Calculated properties

rev-vdW-DF2 run on S₄TaW [P6̄m2], neutral sulfur-site vacancy (V_S) (next to 3 Ta), 24 atoms per supercell, pure elements as reference finished: formation energy = 3.1 eV
r2SCAN run on AgCrSe₃Sr [P2₁/m], neutral strontium-site vacancy (V_Sr), 24 atoms per supercell, pure elements as reference finished: formation energy = 5.3 eV
PET-OMat-S (machine-learned potential) run on La₂MgNi₃Sb₄ [P4̄m2], neutral lanthanum-site vacancy (V_La), 30 atoms per supercell, pure elements as reference finished: formation energy = 3.2 eV
r2SCAN run on Ti3Al2 [R-3m], neutral Ti vacancy (next to 6 Al and 8 Ti), 35-atom cell, Ti-rich finished: formation energy = 2.4 eV
r2SCAN+SOC run on Mg2La3Ga9 [C2/m], neutral Mg interstitial, 28-atom cell, from the pure elements (remark: doubtful: it includes the strain energy of another functional's geometry) finished: formation energy = 0.3 eV
HSE06 run on O₆SrW₂ [C2/m], neutral tungsten-site vacancy (V_W), 27 atoms per supercell, pure elements as reference (remark: doubtful) finished: formation energy = 0.2 eV
PBEsol run on AlGa₆InSb₈ [P1], neutral indium-on-gallium antisite defect (In_Ga) (site 6 of 6), 32 atoms per supercell, pure elements as reference finished: formation energy = 0.1 eV
HSE06 run on Sr3InO [Pm-3m], neutral Sr vacancy, 40-atom cell, from the pure elements (remark: doubtful: it includes the strain energy of another functional's geometry) finished: formation energy = 1.8 eV
WC run on CdCsLaTe₃ [Cmcm], neutral tellurium-site vacancy (V_Te) (4-fold site), 36 atoms per supercell, pure elements as reference (remark: doubtful: it includes the strain energy of another functional's geometry) finished: formation energy = 2.7 eV
PBEsol run on Ga₂HfN₂V₃ [P3m1], neutral gallium-site vacancy (v_Ga) (next to 6 Ga, 3 Hf and 3 V), 32 atoms per supercell, pure elements as reference finished: formation energy = 2.7 eV
PBEsol run on VMoIr6 [P-6m2], neutral Ir vacancy (site 2 of 2), 24-atom cell, from the pure elements finished: formation energy = 3.0 eV
MACE-MPA-0 (machine-learned potential) run on HfScZr₆ [Amm2], neutral hafnium-site vacancy (V_Hf), 32 atoms per supercell, pure elements as reference finished: formation energy = 2.2 eV
PBEsol run on Ba₂SiS₄ (barium orthothiosilicate) [Ama2], neutral barium-site vacancy (V_Ba) (11-fold site), 28 atoms per supercell, pure elements as reference finished: formation energy = 7.2 eV
r2SCAN run on InGaZnO₄ (indium gallium zinc oxide) [R3m], neutral nitrogen interstitial (Nᵢ), 28 atoms per supercell, pure elements as reference finished: formation energy = 4.8 eV
r2SCAN+D3(BJ)-ATM run on ordered Zr₀.₆₂₅Ti₀.₃₇₅N [Cmm2], neutral zirconium-site vacancy (V_Zr) (site 4 of 4), 32 atoms per supercell, pure elements as reference finished: formation energy = 2.9 eV
PET-OMat-S (machine-learned potential) run on Ga7AlAs2Sb6 [Pm], neutral Sb vacancy (site 5 of 6), 32-atom cell, from the pure elements finished: formation energy = 2.4 eV
LDA run on Y6C3Se2 [C2/m], neutral Se vacancy, 33-atom cell, from the pure elements (remark: doubtful: it includes the strain energy of another functional's geometry) finished: formation energy = 4.7 eV
PBEsol run on Cd₅S₂Te₄Zn [P1], neutral sulfur-site vacancy (V_S) (next to 4 Cd), 24 atoms per supercell, pure elements as reference finished: formation energy = 2.6 eV
r2SCAN run on EuZn [P4/mmm], neutral europium-site vacancy (V_Eu), supercell of 32 atoms, under zinc-rich conditions finished: formation energy = 1.7 eV
HSE06 run on As₄Ga₃In₅Sb₄ [P1], neutral antimony-site vacancy (V_Sb) (site 4 of 4), 32 atoms per supercell, pure elements as reference (remark: doubtful: it includes the strain energy of another functional's geometry) finished: formation energy = 2.4 eV
PBEsol run on Ge₃Nb₄Ta [C2/c], neutral niobium-on-germanium antisite defect (Nb_Ge) (next to 8 Nb and 2 Ta), 32 atoms per supercell, pure elements as reference finished: formation energy = 2.4 eV
PBEsol run on La2PdCu3 [Fmmm], neutral Pd-on-La antisite (next to 8 Cu and 4 Pd), 36-atom cell, from the pure elements (remark: doubtful) finished: formation energy = 2.0 eV
PBEsol run on SrCO₃ (strontium carbonate) [Imm2], neutral oxygen-site vacancy (V_O) (4-fold site), 30 atoms per supercell, pure elements as reference finished: formation energy = 4.7 eV
PET-OMAD-S (machine-learned potential) run on CdHg₃Te₇Zn₃ [R3m], neutral mercury-on-zinc antisite defect (Hg_Zn) (site 2 of 3), 42 atoms per supercell, pure elements as reference finished: formation energy = 0.5 eV